DFT results

B1WC predicts that CuAgAs2O4 (#1) (remark: doubtful: it includes the strain energy of another functional's geometry) has an energy of mixing from CuAsO2 and AgAsO2 in the C2 structure of 27.55 meV/atom.